Simulation summary

## orthorhombic terbium copper silicide (TbCuSi2) in Cmcm, (131)-oriented surface
r2SCAN results
work function φ: 4.32 eV

## (331) full-Heusler Co2ZrSn surface
r2SCAN results
work function φ: 3.67 eV

## (310) tetragonal intermetallic Ta5Ga3 surface in I4/mcm
r2SCAN results
work function φ: 4.19 eV

## (11-24) hexagonal intermetallic TiAuAl surface in P63/mmc
r2SCAN results
work function φ: 4.16 eV

## (411) tetragonal Nb5Ge3 surface
r2SCAN results
work function φ: 4.04 eV

## (101) orthorhombic intermetallic ZrNiZn4 surface in Pmma, ISPIN = 1
r2SCAN results
work function φ: 3.77 eV

## (100) cubic intermetallic Li3RhAl4 surface in Im-3m
r2SCAN results
work function φ: 2.91 eV

## monoclinic thorium ruthenium silicide (ThRuSi2) in P21/m, (010)-oriented surface
r2SCAN results
work function φ: 3.87 eV

## Ca5Sb3O in I4/mcm, (112) surface
r2SCAN results
work function φ: 2.94 eV

## (111) Heusler Co2TaAl surface
r2SCAN results
work function φ: 4.54 eV

## (101) orthorhombic iron tetraboride surface
r2SCAN results
work function φ: 4.82 eV

## (102) tetragonal intermetallic ReNi surface in P4/mmm, ISPIN = 1
r2SCAN results
work function φ: 4.96 eV

## (100) tetragonal LaPd2GeSb surface in P4/nmm
r2SCAN results
work function φ: 4.12 eV

## cubic zirconium vanadium carbide (Zr3V3C) in Fd-3m, (100)-oriented surface
r2SCAN results
work function φ: 3.61 eV

## (110) tetragonal intermetallic CuAuSn surface in I4/mmm
r2SCAN results
work function φ: 4.48 eV

## (210) cubic intermetallic Ti2NbZn surface in F-43m
r2SCAN results
work function φ: 3.71 eV

## (110) cubic intermetallic Ti2MnRh surface in Fm-3m, ISPIN = 1
r2SCAN results
work function φ: 4.48 eV

## Fe2Ir3 in I4/mmm, (105) surface
r2SCAN results
work function φ: 5.16 eV

## monoclinic platinum tin antimonide (Pt2SnSb3) in P21, (001)-oriented surface
r2SCAN results
work function φ: 4.82 eV

## Mg2RhCu3 in R-3m, (21-31) surface
r2SCAN results
work function φ: 3.95 eV

## (130) orthorhombic intermetallic NbNi surface in Cmcm, ISPIN = 1
r2SCAN results
work function φ: 4.33 eV

## CoSn in P213, (210) surface, no spin
PBEsol results
work function φ: 4.40 eV

## Rh2As in Fm-3m, (100) surface
r2SCAN results
work function φ: 4.80 eV

## (110) half-Heusler NbRuSb surface
r2SCAN results
work function φ: 4.17 eV

## NaFe4B4 in P42/n, (100) surface
r2SCAN results
work function φ: 2.98 eV

## Ti2Ni in I4/mmm, (213) surface, no spin
r2SCAN results
work function φ: 3.66 eV

## (101) tetragonal tungsten bronze Ba3Nb5O15 surface
r2SCAN results
work function φ: 2.88 eV

## ThB2C2 in P4/mbm, (111) surface
r2SCAN results
work function φ: 2.85 eV

## (100) tetragonal intermetallic CaLa2Bi2 surface in P4/mbm
r2SCAN results
work function φ: 3.05 eV

## (10-1) triclinic intermetallic TiV5 surface in P-1
r2SCAN results
work function φ: 3.78 eV

## SmPt2Si2 in P4/nmm, (111) surface
r2SCAN results
work function φ: 4.20 eV

## tetragonal iron aluminum silicide (Fe5Al4Si) in P4/mmm, (105)-oriented surface
r2SCAN results
work function φ: 4.65 eV